{"formula": "6H-SiC(0001) with an YPt2 overlayer", "xc": "r²SCAN", "interface energy E_int [J/m²]": 1.25}
{"formula": "3C-SiC(001) with a RhAs overlayer", "xc": "r²SCAN", "interface energy E_int [J/m²]": 0.97}
{"formula": "GaP(001) with a LaSi2 overlayer", "xc": "r²SCAN", "interface energy E_int [J/m²]": 0.15}
{"formula": "diamond(110) with a Ru overlayer", "xc": "r²SCAN", "interface energy E_int [J/m²]": 4.22}
{"formula": "4H-SiC(000-1) with a Gd3Si5 overlayer", "xc": "r²SCAN", "interface energy E_int [J/m²]": 1.67}
{"formula": "AlN(000-1) with a TiNi3 overlayer", "xc": "r²SCAN", "interface energy E_int [J/m²]": 2.12}
{"formula": "O-terminated diamond(001) with a FeB4 overlayer", "xc": "r²SCAN", "interface energy E_int [J/m²]": -0.82}
{"formula": "β-Ga2O3(100) with a Zr overlayer", "xc": "r²SCAN", "interface energy E_int [J/m²]": -5.55}
{"formula": "ZnS(110) with a PdTe overlayer", "xc": "r²SCAN", "interface energy E_int [J/m²]": 0.85}
{"formula": "Ta3B4 on diamond(110)", "xc": "r²SCAN", "interface energy E_int [J/m²]": 4.33}
{"formula": "Hf5Ge3 on 4H-SiC(000-1)", "xc": "r²SCAN", "interface energy E_int [J/m²]": 1.76}
{"formula": "Si(001) with a TaAl3 overlayer", "xc": "r²SCAN", "interface energy E_int [J/m²]": 1.24}